{"compound": "La₂ScZrP₄", "space_group": "P2/m", "method": "DFT (PBEsol)", "density of states within about 0.2 eV of the Fermi level [states/eV per atom]": 0.250, "shear modulus (Hill average) [GPa]": 59.23, "Young's modulus (Hill average) [GPa]": 148.2, "Poisson's ratio (Hill average)": 0.251, "longitudinal speed of sound in a polycrystal [km/s]": 5.905, "transverse speed of sound in a polycrystal [km/s]": 3.405}
{"compound": "hexagonal ZrO", "space_group": "P-62m", "system": "+1.6% uniaxial strain along [1-100]", "method": "HSE06 hybrid DFT", "density of states within about 0.2 eV of the Fermi level [states/eV per atom]": 0.021, "energy relative to the unstrained cell [meV/atom]": 3.221, "uniaxial stress, positive in tension [GPa]": 5.045}
{"compound": "LaTi₂CoIr", "space_group": "Cmcm", "method": "r2SCAN meta-GGA", "density of states within about 0.2 eV of the Fermi level [states/eV per atom]": 0.907}
{"compound": "CrP", "space_group": "I41md", "method": "LDA (VWN)", "density of states within about 0.2 eV of the Fermi level [states/eV per atom]": 0.970, "mean Fermi velocity [10⁵ m/s]": 2.284}
{"compound": "BaPdCdGa", "space_group": "R3m", "system": "ε = +2% along [0001], all other strain components zero", "method": "HSE06 hybrid DFT", "density of states within about 0.2 eV of the Fermi level [states/eV per atom]": 0.481, "mean Fermi velocity [10⁵ m/s]": 6.176, "energy relative to the unstrained cell [meV/atom]": 1.997, "uniaxial stress, positive in tension [GPa]": 1.121}
{"compound": "Ag₄CaAs₂", "space_group": "R-3m", "method": "DFT-LDA", "density of states within about 0.2 eV of the Fermi level [states/eV per atom]": 0.128}
{"compound": "W₂IrRh", "space_group": "P4/mmm", "method": "r2SCAN meta-GGA", "density of states within about 0.2 eV of the Fermi level [states/eV per atom]": 0.434, "mean Fermi velocity [10⁵ m/s]": 7.309, "Drude plasma energy (mean over directions) [eV]": 6.997, "Drude plasma energy (in the basal plane) [eV]": 7.441, "Drude plasma energy (along c) [eV]": 6.012, "resistivity times mean free path, ρλ (mean over directions) [10⁻¹⁶ Ω m²]": 8.507}
{"compound": "BaCaAu₂", "space_group": "P4/mmm", "method": "LAK", "density of states within about 0.2 eV of the Fermi level [states/eV per atom]": 0.733}
{"compound": "Ag₂CoSn", "space_group": "P6₃/mmc", "method": "r2SCAN meta-GGA", "density of states within about 0.2 eV of the Fermi level [states/eV per atom]": 0.509, "spin polarisation near the Fermi level [%]": -32.89}
{"compound": "RhTi₃", "space_group": "Pm-3m", "method": "LDA (VWN)", "density of states within about 0.2 eV of the Fermi level [states/eV per atom]": 1.867, "mean Fermi velocity [10⁵ m/s]": 2.508}
{"compound": "Ir₃PtSi₄", "space_group": "P4/mmm", "method": "rVV10", "density of states within about 0.2 eV of the Fermi level [states/eV per atom]": 0.547}
{"compound": "Sc₃PtRh₂Ga₃", "space_group": "P-62m", "method": "r2SCAN meta-GGA", "density of states within about 0.2 eV of the Fermi level [states/eV per atom]": 0.636}
{"compound": "BAlNAs", "space_group": "R3m", "method": "rev-vdW-DF2", "density of states within about 0.2 eV of the Fermi level [states/eV per atom]": 0.175}
{"compound": "TiRh₇", "space_group": "Fm-3m", "system": "under biaxial strain of +3% in the (001) plane", "method": "vdW-DF3-opt1", "density of states within about 0.2 eV of the Fermi level [states/eV per atom]": 0.963, "energy relative to the unstrained cell [meV/atom]": 30.35, "mean in-plane stress, positive in tension [GPa]": 11.14}
{"compound": "LaYPt₂", "space_group": "Amm2", "method": "optB88-vdW", "density of states within about 0.2 eV of the Fermi level [states/eV per atom]": 0.676, "mean Fermi velocity [10⁵ m/s]": 4.873}
{"compound": "Na₂TiCrS₄", "space_group": "P2/m", "system": "using the Na₂TiCrSe₄ cell parameters", "method": "WC", "remark": "doubtful", "density of states within about 0.2 eV of the Fermi level [states/eV per atom]": 0.421}
{"compound": "LaZnSbN", "space_group": "R3m", "method": "DFT (PBEsol)", "density of states within about 0.2 eV of the Fermi level [states/eV per atom]": 0.378, "mean Fermi velocity [10⁵ m/s]": 5.228, "elastic constant C11 [GPa]": 91.78, "elastic constant C12 [GPa]": 91.98, "elastic constant C13 [GPa]": 50.45, "elastic constant C33 [GPa]": 84.66}
{"compound": "AuInGeO₄", "space_group": "I-4", "system": "using the AgInGeO₄ cell parameters", "method": "MS-PBEl", "density of states within about 0.2 eV of the Fermi level [states/eV per atom]": 0.413}
{"compound": "VRhSb", "space_group": "F-43m", "system": "at 7.5 GPa", "method": "DFT-LDA", "density of states within about 0.2 eV of the Fermi level [states/eV per atom]": 0.854, "mean Fermi velocity [10⁵ m/s]": 1.830, "spin polarisation near the Fermi level [%]": 95.68, "largest spin moment on one atom [μB]": 0.995}
{"compound": "gray As", "system": "ε_[11-20] = -1%, uniaxial", "method": "HISS", "density of states within about 0.2 eV of the Fermi level [states/eV per atom]": 0.039}
{"compound": "YV2Al4", "space_group": "I4/mmm", "system": "on the lattice of YNb2Al4", "method": "mBEEF", "density of states within about 0.2 eV of the Fermi level [states/eV per atom]": 0.582}
{"compound": "Au₃Ag", "space_group": "I4/mmm", "method": "r2SCAN meta-GGA", "density of states within about 0.2 eV of the Fermi level [states/eV per atom]": 0.262, "mean Fermi velocity [10⁵ m/s]": 12.86, "Drude plasma energy (mean over directions) [eV]": 8.318, "Drude plasma energy (in the basal plane) [eV]": 8.221, "Drude plasma energy (along c) [eV]": 8.508, "resistivity times mean free path, ρλ (mean over directions) [10⁻¹⁶ Ω m²]": 9.678}
{"compound": "FePd₂Cu", "space_group": "P4/mmm", "method": "PBEsol+SOC", "density of states within about 0.2 eV of the Fermi level [states/eV per atom]": 0.715, "largest spin moment on one atom [μB]": 3.016, "largest orbital moment on one atom, in size [μB]": 0.074}
{"compound": "Nb₂WMo", "space_group": "P4mm", "method": "SCAN", "density of states within about 0.2 eV of the Fermi level [states/eV per atom]": 0.564, "mean Fermi velocity [10⁵ m/s]": 7.701}